Within G0W0+BSE, C$_{14}$H$_{24}$Pb$_2$ (space group C2/m, No. 12) is found to have a binding energy E$_b$ of the lowest-energy direct exciton of 2.108 eV, a spectral position of the lowest-energy bright exciton of 5.893 eV and an index of refraction at 589 nm (excitons included) of 1.688.